Formula	Space group	Method	Mixing enthalpy with respect to F-43m ZnSe and F-43m CdSe [meV/atom]
CdSe4Zn3	P-43m	Stillinger-Weber (force field)	9.016